Calculated properties

| formula | method | remark | 0 K dissociation energy [eV] |
|---|---|---|---|
| gas-phase dissociation Rh(EtCp)(CO)2⁺ → Rh(CO)2⁺ + EtCp | ωB97M-V//ωB97X-D3(BJ) | not checked against measurements; a ground state's spin is unsure | 4.31 |
| gas-phase dissociation SbH2(NEtMe)⁺ → SbH2⁺ + NEtMe | ωB97M-V//ωB97X-D3(BJ) | not checked against measurements; the ion is at best metastable | 3.12 |
| gas-phase dissociation RhCp(C2H4)(CO)⁺ → RhCp(CO)⁺ + C2H4 | ωB97M-V//ωB97X-D3(BJ) | not checked against measurements | 1.60 |
| cleavage of free Mo(CO)₃(PH₃)⁺ into Mo(CO)₂(PH₃) and CO with the charge remaining on Mo(CO)₂(PH₃) | ωB97M-V//ωB97X-D3(BJ) | not checked against measurements; far from the other functionals; a ground state's spin is unsure | 1.45 |
| the gas-phase dissociation GaMe2(OSiH3)⁺ → GaMe2⁺ + SiH3O | ωB97M-V//ωB97X-D3(BJ) | not checked against measurements | 1.61 |
| gas-phase fragmentation [GeOBr]⁺ (rearranged structure) → Br⁺ + GeO | ωB97M-V//ωB97X-D3(BJ) | not checked against measurements | 3.77 |
| gas-phase dissociation AlMe2(CH2Ph)⁺ → AlMe2⁺ + CH2Ph | ωB97M-V//ωB97X-D3(BJ) | not checked against measurements | 1.61 |
| gas-phase dissociation RuEt(CO)⁺ (rearranged) → Ru(CO)⁺ + C2H5 | ωB97M-V//ωB97X-D3(BJ) | not checked against measurements; a ground state's spin is unsure | 2.87 |
| gas-phase dissociation GaMe(iBu)⁺ → Ga(iBu) + CH3⁺ | ωB97M-V//ωB97X-D3(BJ) | not checked against measurements | 5.57 |
| H atom loss from the rearranged gas-phase MoH₂Cl₃⁺ ion to give MoHCl₃⁺ | ωB97M-V//ωB97X-D3(BJ) | not checked against measurements | 2.46 |
| gas-phase dissociation TaCl3(OMe)⁻ → TaCl3⁻ + OCH3 | ωB97M-V//ωB97X-D3(BJ) | not checked against measurements; spin-contaminated; a ground state's spin is unsure | 4.76 |
| gas-phase dissociation Nb(NtBu)Cl2⁺ → Nb(NtBu)Cl + Cl⁺ | ωB97M-V//ωB97X-D3(BJ) | not checked against measurements | 10.29 |
| gas-phase dissociation Ta(allyl)Cl4⁻ → TaCl4⁻ + allyl | ωB97M-V//ωB97X-D3(BJ) | not checked against measurements; a ground state's spin is unsure | 2.50 |
| H⁻ + GeH(GeH₃) dissociation channel of isolated GeH₂(GeH₃)⁻ | ωB97M-V//ωB97X-D3(BJ) | not checked against measurements | 3.76 |
| gas-phase dissociation SiBr(OMe)2⁻ → SiBr(OMe)⁻ + OCH3 | ωB97M-V//ωB97X-D3(BJ) | not checked against measurements | 4.51 |
| the gas-phase dissociation Sn(O)Me⁺ (rearranged) → SnMe⁺ + O | ωB97M-V//ωB97X-D3(BJ) | not checked against measurements | 5.07 |